First-principles data

- slab model of the orthorhombic Pca21 ZrO2 (100) surface (free-standing, 6 cation layers), polar axis along c, 1 HCl adsorbed on each surface per 26 Å² cell: HSE06 on r²SCAN+rVV10 geometries (remark: not checked against measurements; the bare film is only metastable) average adsorption energy E_ads per HCl molecule, referenced to the clean slab (negative if favourable) -1.356 eV
- a free-standing (101) film of 8 cation layers cut from polar orthorhombic (Pca21) Hf0.5Zr0.5O2, polar axis c, Hf and Zr in alternate planes, with 3 HF taken up on each face per 37 Å² cell: PBEsol on r²SCAN+rVV10 geometries (remark: not checked against measurements; includes the effect of the field from its faces' net charge; the bare film is only metastable; it may have no barrier to the lower form; only metastable) average adsorption energy E_ads per HF molecule, referenced to the clean slab (negative if favourable) -1.891 eV
- unsupported (101) nanosheet comprising 5 cationic layers of t-HfO2 (P42/nmc), atomic oxygen chemisorbed as peroxide, 4 per side in each 45 Å² surface cell, axes of the 3.6 × 3.6 × 5.2 Å cell: LDA on r²SCAN+rVV10 geometries (remark: not checked against measurements; the bare film is only metastable; it may have no barrier to the lower form; only metastable) energy of the peroxide-bearing film minus that of the bare film and the O2 consumed, per added O 0.161 eV